Simulation summary

With LAK on r2SCAN geometries, we obtain for a Zn atom (bonded to 5 O; 2.83 Å from the defect) at interstitial H (charge +1; as a hydroxyl; nearest metals Zn at 2.4 Å, In at 2.5 Å, In at 2.6 Å, In at 2.7 Å and Zn at 2.8 Å) in a-In-Zn-O (cation ratio In:Zn = 2:1) (remark: such values missed their lab check; a learned potential made the glass) a ⁶⁷Zn quadrupole coupling constant (C_Q) of -11.9 MHz. Calculations on a Sc substitutional on Hf paired with a Ti substitutional on Hf (Sc(Hf)–Ti(Hf)) in ordered Hf0.5Zr0.5O2 in Pc, No. 7 (polar orthorhombic phase, Hf and Zr in alternate (001) planes, charge 0, spin 1/2, about C1 symmetry, nucleus: Hf with 7 O at 2.02 to 2.41 Å, 4.68 Å from the atom with the most spin) with DD-PBE0 on HSE06 geometries (remark: hardly checked against measurements for such a metal; a lower, rearranged state exists; the isotropic part lacks core polarization) yield a ¹⁷⁷Hf Fermi contact hyperfine interaction of 0.39 MHz and an axial part (A∥ − A_iso)/2 of the ¹⁷⁷Hf hyperfine tensor of 0.95 MHz. With HSE06 on r2SCAN geometries, we obtain for an O atom (bonded to 1 In and 2 Ga; 3.67 Å from the defect) at interstitial H (charge -1; as a hydroxyl; nearest metals Ga at 2.3 Å, Ga at 2.7 Å, Ga at 2.7 Å, Ga at 2.7 Å and In at 2.8 Å) in amorphous In-Ga oxide (In:Ga = 1:5) (remark: such values missed their lab check; a learned potential made the glass; metals trap two of the electrons, and in HSE06 such forms are almost never as stable as charge +1; includes a lasting rearrangement of the glass) an electric quadrupole coupling constant C_Q of the O-17 nucleus of 4.44 MHz. Calculations on 4H-SiC (P63mc) doped with 7.6×10²⁰ cm⁻³ Bi (1.56% of the C sublattice) (neutral dopant in a periodic supercell, hexagonal site with 4 Si neighbors, undoped r2SCAN lattice parameters, 3m site symmetry, without SOC) with HSE06 on r2SCAN geometries (remark: not checked against measurements; another form is close in energy, and other methods may prefer it) yield a rigid-band Fermi level above the CBM of the pristine host at the same electron density of 0.288 eV and a D(EF) for rigid bands of the pure host at matched electron density of 5.6e+21 per eV per cm³. With a mean-field microkinetic model on rev-vdW-DF2 (worse than guessing on published processes), we obtain for thermal AB-cycle ALD of CoSi2 (A = Co2(CO)8, B = Si2H6) on Si-terminated CoSi2(111) (doses: 10 Pa for 2 s then 100 Pa for 10 s, with 5 s purges) (remark: this model missed its lab check; growth from the precursor alone may be false; the model has no sink for the precursor's carbon, so any that stays limits growth; self-limited growth, with solid SiC favoured) a net Co growth per cycle at 300 °C of 4.2 atoms/nm² and a net Si growth per cycle at 300 °C of 8.2 atoms/nm². Calculations on a Mg substitutional on Hf paired with a W substitutional on Hf (Mg(Hf)–W(Hf)) in baddeleyite-type HfO2 (charge state -1, total spin 1/2, approximate point group C1) with r2SCAN on HSE06 geometries yield a total hafnium spin population of 0.04 electrons, a total magnesium spin population of 0.00 electrons, a total oxygen spin population of 0.21 electrons and a total tungsten spin population of 0.74 electrons. Calculations on an O atom (bonded to 2 Ga and 1 Zn; 2.74 Å from the defect) at interstitial H (charge -1; as H on metal; nearest metals Zn at 1.6 Å, Zn at 1.7 Å, Ga at 3.2 Å, Ga at 3.2 Å and Ga at 3.5 Å) in a-Ga-Zn-O (cation ratio Ga:Zn = 1:1) with LAK on r2SCAN geometries (remark: such values missed their lab check; a learned potential made the glass; usually not the lowest form at this charge; includes a lasting rearrangement of the glass) yield an electric quadrupole coupling constant C_Q of the O-17 nucleus of 5.06 MHz. With DD-PBE0 on r2SCAN geometries, we obtain for amorphous La2O3 with one added Sb atom (defect charge 0, energetically preferred site of each cell, arithmetic mean over cells) (remark: not checked against measurements; a learned potential made the glass; the glass settled further in some cells; this method may prefer other sites) a solution energy referenced to the isolated Sb atom of -1.55 eV. With r2SCAN with a full core hole, we obtain for an O atom (neighbours Ga at 1.83 Å (which has 4 O), Ga at 1.92 Å (5 O), Ga at 2.05 Å (5 O)) in amorphous Ga-Zn oxide (Ga:Zn = 5:1) (defect-free, quenched sample 6, 1 eV broadening, energy scale calibrated to ZnO's measured peak) (remark: such values missed their lab check; a learned potential made the glass) an oxygen K-edge XAS onset (0.25 Mb cross-section threshold) of 532.73 eV, a center of gravity of the O K-edge absorption from 528 to 548 eV of 538.87 eV, an O K-edge XAS peak position (1st of 3 peaks) of 534.3 eV, a photon energy of O K-edge absorption peak 2 of 3 of 540.2 eV and a hν at O K-edge XAS peak 3 of 3 of 545.5 eV. With HSE06 (partly with r2SCAN force constants) + T-matrix and Boltzmann transport, we obtain for Br on O's site in ZnInGaO4 in R3m (ordered model, (1 Ga + 3 Zn)-coordinated O site, charge +1, no free-carrier scattering, 1e20 defects/cm³, averaged over directions) (remark: the same calculation in r2SCAN missed its lab check on dopants that give free carriers; the defect's scattering is probably a little low; the real, disordered material conducts heat much less well; probably a little high, from the phonon mesh) a reduction in lattice thermal conductivity at room temperature of 24 % and a 300 K thermal resistivity rise due to defects of 13 m K/kW. With DFT-r2SCAN, we obtain for Nb in Im-3m, No. 229 (under (110)[1-10] shear, all other stress components relaxed) (remark: not checked against measurements; approximate; only a few wavevectors were tested) an elastic-instability-limited theoretical strength (true stress) of 2.66 GPa and a γ_eng at first instability of 5.3 %. Calculations on an In substitutional on Sn paired with an In substitutional on Sn (In(Sn)–In(Sn)) in rutile SnO2 in P42/mnm, No. 136 (charge state +1, total spin 3/2, approximate point group C1) with PBEsol on HSE06 geometries (remark: a lower, rearranged state exists; a state with opposed spins is lower; the ground state is unsure; not a gapped ground state in this method) yield a total indium spin population of -0.02 electrons, a total oxygen spin population of 3.08 electrons and a total tin spin population of -0.06 electrons. With LAK on r2SCAN geometries, we obtain for an O atom (of a hydroxyl; neighbours Ga at 1.83 Å (which has 4 O), Zn at 1.92 Å (4 O); H at 0.981 Å; 0.98 Å from the defect) at interstitial H (charge +1; as a hydroxyl; nearest metals Ga at 2.4 Å, Zn at 2.6 Å, Ga at 2.7 Å, Ga at 2.9 Å and Zn at 3.0 Å) in amorphous multicomponent oxide with In, Ga and Zn cations in a mole ratio of 1:3:2 (remark: such values missed their lab check; a learned potential made the glass) an electric quadrupole coupling constant C_Q of the O-17 nucleus of 6.56 MHz and a ηQ of 0.89. Calculations on the clean ZrN(100) surface with an adsorbed Mn_5 cluster (no reaction with the surface) with RPBE (remark: the same calculation in r2SCAN+rVV10 missed its lab check; the program warned about an electronic state) yield a heaped or upright minus flat-lying energy difference of -1.09 eV. With DFT-r2SCAN, we obtain for C migration by the interstitial mechanism in RhSi in Pnma (at the highest saddle for diffusion in three dimensions, C next to 2 Si and 2 Rh) (remark: rough, from a coarse k-mesh) a defect relaxation volume of 11.1 Å3. With PBEsol on r2SCAN+rVV10 geometries, we obtain for a substrate-free Hf0.5Zr0.5O2 film 6 cation layers thick, cut parallel to the (101) plane of the tetragonal P42/nmc crystal (indexing cell 3.6 × 3.6 × 5.2 Å, Hf–Zr alternating-plane order, bare faces, 2 Nd-for-Hf and 1 O vacancy per 45 Å² cell, dopants in the second cation layer from the surface) (remark: the same calculation in r2SCAN+rVV10 missed its lab check; the doped film is only metastable; includes the doped film's leaving its phase with the dopants in the middle) an E_seg (vs. film center, < 0 favorable) of -0.128 eV per Nd. With r2SCAN+rVV10, we obtain for the reaction Ge-Se + NH3 → Ge-NH2 + H-Se of one molecule with one Ge-Se bond in amorphous GeSe network (a 2.4 Å bond chosen as representative, in a 96° Ge–Se–Ge bridge, with 2 Se and 2 Ge on the attacked Ge and 2 Ge on the leaving Se) (remark: this method missed its lab check on reaction energies; a learned potential made the glass; other bonds change too; the attacked bond doesn't fully break) a ΔE_rxn (vs. free molecule + empty glass, negative = favourable) of 1.30 eV. With DFT (LDA), we obtain for polar orthorhombic (Pca21) HfO2 with In on 6.25% of the cation sites and compensating vacancies on 1.56% of the O sites ((001) film at 0% biaxial strain, one quasi-random Hf30In2O63 cell, uniform polarization reversal with oxygen crossing the cation planes, through Pbcm) (remark: not checked against measurements) a barrier height for polarization switching of 177.7 meV per formula unit, an end-point energy difference of the switching path (final minus initial) at fixed dopant arrangement of 12.4 meV per formula unit and a Psp (half the switching charge along c) of 67.8 μC cm⁻². Calculations on a Ge substitutional on Zr (Ge(Zr)) in zircon-type ZrSiO4 with r2SCAN with HSE06 band edges yield a zero-phonon line (ZPL) for hole capture at q = -2 of 3.79 eV, a dFC (hole capture, initial charge state -2) of 1.03 eV, an average phonon energy for hole capture in charge state -2 of 72 meV, a Huang–Rhys factor S (lower bound, hole capture, q = -2) of 14.2, a classical barrier height Eb for nonradiative h⁺ capture at q = -2 of 1.86 eV and a 300 K emission peak width (FWHM) for capture of a VBM hole by the -2 charge state of 0.68 eV. With DFT-HSE06, we obtain for an As substitutional on O (As(O)) in monoclinic ZrO2 (3-fold Zr-coordinated O site, mean distance 2.09 Å, total magnetic moment 1 μB for q = +6 and 0 μB for q = +5, metastable configuration for q = +6) (remark: it has rearranged away from the named sites; one charge is never the lowest (negative U); an unsure charge correction; the host itself traps this carrier about as well) a (6+/5+) thermodynamic transition level above the valence band edge of 0.02 eV and a (6+/5+) thermodynamic transition level below the conduction band edge of 5.27 eV. With rev-vdW-DF2//r2SCAN+rVV10, we obtain for the reaction Si2H6(g) → SiH3* + SiH3* (dissociative adsorption) at the two atoms of one dimer (bare Ge and bare Ge) on H-terminated Ge0.875Sn0.125(001)-(2×1) apart from the reaction site, pseudomorphically strained to Ge (−1.9%) (in-plane supercell area 2.56 nm²) (remark: not checked against measurements; one random arrangement of the alloy) an E_ads before reaction (negative = bound) of -0.39 eV and a reaction energy from separated reactants to product of -1.62 eV. Calculations on an F atom (bonded to Xe, and to Ti of the surface) of intact adsorbed XeF2 on OH-terminated anatase TiO2(001) (4.7 terminal OH nm⁻²) (adsorption density 0.78 nm⁻²) with r2SCAN ΔSCF on r2SCAN+rVV10 geometries (remark: not checked against measurements; the real surface's full reconstruction is left out; at best metastable, as a reacted form is lower; less sure, as electrons probably drifted into a level that the hole pulls down) yield a F 1s XPS chemical shift referenced to the F atom bonded to Xe in the free XeF2 molecule of -0.68 eV and a final-state term of ΔBE(F 1s) vs. gas-phase XeF2 (reference F bonded to Xe) of -1.73 eV. Calculations on Au on Si's site next to interstitial Fe in diamond cubic Si in Fd-3m (charge +1, spin 1, about Cs symmetry, nucleus: Si with 4 Si at 2.35 to 2.36 Å, 4.94 Å from the atom with the most spin) with r2SCAN on HSE06 geometries (remark: may be spin-contaminated) yield an atomic spin population (Voronoi partitioning) of -0.020 electrons. Calculations on an O atom (bonded to 1 H at 0.96 Å, 1 Zn at 2.14 Å and 2 Hf at 2.15 to 2.76 Å; bonded to the added H; 1.0 Å into the amorphous HfO2 from the interface) at interstitial H (charge +1; 0.2 Å into the amorphous HfO2 from the interface) in a stack of amorphous HfO2 on amorphous In3GaZn2O8 with HSE06 ΔSCF (remark: atoms' shifts narrowly missed their lab check; one small model of the interface) yield an O 1s chemical shift from the average binding energy in the bulk-like region of the amorphous HfO2 in the absence of the defect of 1.92 eV. Calculations on Si–N bond cleavage by F⁻ in the silicon nitride cluster model Si(OH)3-NHSiH3 in aqueous solution (6 additional explicit H₂O, etchant at 1 mol L⁻¹, associative reaction path) with ωB97M-V/C-PCM//B3LYP-D4 (remark: this method missed its lab check; the change with temperature is unreliable; ωB97M-V's Si-N barriers are far below those from measured etch rates) yield a base-10 logarithm of the per-bond Eyring rate in s⁻¹ at 80 °C and an etchant concentration of 1 mol L⁻¹ of 4.1. Calculations on an added lanthanum atom in amorphous SiO2 of normal density made by bond switching (EF = E_CBM − Eg/2) with DFT-r2SCAN (remark: not checked against measurements; the glass is a bond-switching model) yield a stable charge state q of 1 e. Calculations on an O atom (bonded to 1 In and 3 Ga; 2.76 Å from the defect) at an O vacancy holding one H (charge +1; as H on metal; the missing O was bonded to 3 Ga and 1 Zn; nearest metals Ga at 1.8 Å, Ga at 2.0 Å, Ga at 2.4 Å, Zn at 2.6 Å and Ga at 3.6 Å) in amorphous multicomponent oxide with In, Ga and Zn cations in a mole ratio of 1:4:1 with HSE06 on r2SCAN geometries (remark: such values missed their lab check; a learned potential made the glass) yield an electric quadrupole coupling constant C_Q of the O-17 nucleus of 3.68 MHz. Calculations on interstitial O near the a-ZrO2/a-Al2O3 interface (depth 2.7 Å in a-Al2O3 from interface 1, q = +2: 1 Al and 1 O neighbours, q = -2: 2 Al and 1 Zr neighbours) with DFT-HSE06 (remark: one site in one model; a metastable level; this method missed its lab check; includes rebonding) yield a configuration coordinate displacement ΔQ for the +2/+1 transition of 12.9 amu^½ Å. With HISS, we obtain for an interstitial H atom in amorphous InGaSnZnO of composition In:Ga:Sn:Zn = 2:1:1:2 (S2 (145-atom structural model)) (remark: a learned potential made the glass; not checked against measurements) a level depth EC − ε(+1/-1) with each charge at its own most stable site (charge -1 limited to the hydride form) of -0.86 eV and a depth of the thermodynamic transition level ε(+1/-1) below the CBM, using the most stable site for each charge of -0.40 eV. Calculations on N on O's site next to Si on La's site in hexagonal La2O3 in P-3m1 (charge 0, at a 4-fold site of O, C1 but nearly Cs symmetry, local vibrational mode: the 3rd highest of 5) with PBEsol at r2SCAN's lattice (remark: its lab check passed, but had no case like this) yield a harmonic frequency of 736 cm-1. Calculations on Mo at an interstitial site (Mo(i)) in ordered AlSb0.125As0.875 in F-43m, No. 216 (alloy with an ordered atomic arrangement) with DFT-r2SCAN yield a r_min(Mo–Al), charge state q = +2 of 2.61 angstrom, a r_min(Mo–Al), charge state q = +1 of 2.57 angstrom and a r_min(Mo–Al), charge state q = 0 of 2.56 angstrom. Calculations on an extra Na atom in amorphous Ni50Zr50 (relaxed from the largest voids, mean over sites) with DFT-r2SCAN (remark: not checked against measurements; a learned potential made the glass) yield a solution energy relative to bulk Na of 2.12 eV.